We ran HSE on trigonal YScInN₃ [P3m1] and found that its calculated band gap is 2.20 eV.
When tetragonal EuMoCoP₂ [I4̄m2] is calculated with r²SCAN (remark: doubtful: it relaxed to a cell whose proportions differ from the given one's by over 8%), the elastic constant C13 is 75.18 GPa, the elastic constant C33 is 65.23 GPa, the elastic constant C44 is 39.59 GPa, the largest spin moment on one atom is 6.857 μB, the Poisson's ratio (Hill average) is 0.327 and the longitudinal speed of sound in a polycrystal is 4.101 km/s.
We ran PET-MAD-S 1.6 (machine-learned potential) on PbMg2S2Se [Cmc21] and found that its formation energy is -1.25 eV/atom.
We ran HSE on Cs2NaLiS2 [P-4m2] and found that its calculated band gap is 3.56 eV.
When tetragonal Mg₂ZnO₃ [I4/mmm] (ε = +1.6% along [001], all other strain components zero) is calculated with GLLB-SC, the calculated smallest direct gap is 5.189 eV.
When trigonal ZnCd₃S₃Se [P3m1] (at 1 GPa) is calculated with r2SCAN+D4, the calculated band gap is 1.24 eV.
When orthorhombic TaPdSi [Pnma] is calculated with PET-OMAD-S (machine-learned potential), the formation energy is -0.69 eV/atom.
We ran PET-MAD-S 1.6 (machine-learned potential) on tetragonal Sr₂Si₃Al₅ [P4̄m2] and found that its elastic constant C44 is 35.56 GPa, its Poisson's ratio (Hill average) is 0.302, its longitudinal speed of sound in a polycrystal is 5.757 km/s, its transverse speed of sound in a polycrystal is 3.063 km/s and its elastic Debye temperature is 369.9 K.
We ran r2SCAN+rVV10 on tetragonal LiZnSbO₄ [I4̄] (remark: doubtful) and found that its hole mass (harmonic mean over directions) is 1.314 m_e.
We ran HSEsol on orthorhombic WPd₂ [Immm] ((001) in-plane biaxial strain of +3%) and found that its lowest optical phonon at the zone centre (negative if imaginary) is 103.6 cm⁻¹.
We ran PET-OMat-S (machine-learned potential) on trigonal CdZn₇S₄Se₄ [P3m1] and found that its elastic constant C44 is 24.04 GPa, its Poisson's ratio (Hill average) is 0.298, its longitudinal speed of sound in a polycrystal is 4.545 km/s, its transverse speed of sound in a polycrystal is 2.440 km/s and its elastic Debye temperature is 286.9 K.
When trigonal Zr₂Pt₂Se₇Te [P3m1] (+1% [11̄00] uniaxial strain) is calculated with r2SCAN+rVV10, the density of states within about 0.4 eV of the Fermi level is 0.205 states/eV per atom.
When rhombohedral In₃Ga₂N₄As [R3m] (+0.75% [0001] uniaxial strain) is calculated with GGA-PBEsol (remark: without LO-TO splitting), the highest zone-center phonon is 634 cm-1.
We ran EAM (force field) on monoclinic CoCuAl₅ [Cm] (remark: without LO-TO splitting) and found that its highest zone-center phonon is 309 cm-1.
We ran HSE on trigonal SrSnSO₆ [P312] (remark: doubtful) and found that its hole mass (harmonic mean over directions) is 4.936 m_e.
When rhombohedral Ba₂Ni₂In [R3̄m] is calculated with GGA-PBEsol, the volume is 32.2 Å³/atom.
When orthorhombic PbZn₂Te₃ [Imm2] (cell parameters taken from HgZn₂Te₃) is calculated with HSE, the calculated band gap is 1.21 eV.
We ran GGA-PBEsol on hexagonal ThTl₂F₆ [P6̄2m] and found that its shear modulus (Hill average) is 11.07 GPa, its Young's modulus (Hill average) is 30.99 GPa, its elastic constant C11 is 62.71 GPa, its elastic constant C12 is 52.16 GPa, its elastic constant C13 is 30.58 GPa and its elastic constant C33 is 115.9 GPa.
When tetragonal Ir₄PdAuZn₆ [I4/mmm] (-1% [001] uniaxial strain) is calculated with PET-MAD-S 1.6 (machine-learned potential), the lowest optical phonon at the zone centre (negative if imaginary) is 52.87 cm⁻¹.
We ran GGA-PBEsol on trigonal K₃NaMoWO₈ [P3m1] (remark: without LO-TO splitting) and found that its highest zone-center phonon is 942 cm-1.
When GaB3N3As [R3m] is calculated with PET-OMAD-S (machine-learned potential) (remark: without LO-TO splitting), the highest zone-center phonon is 1142 cm-1.
When trigonal Ti₂CN₄ [P3̄m1] (cell parameters taken from Hf₂CN₄) is calculated with HLE17, the calculated band gap is 0.68 eV.
We ran HSE on tetragonal RbAg₂CuS₂ [I4/mmm] (cell parameters taken from RbNa₂CuS₂) and found that its calculated smallest direct gap is 1.883 eV.
When PbGe7 [I-42m] is calculated with r²SCAN, the volume is 24.8 Å³/atom.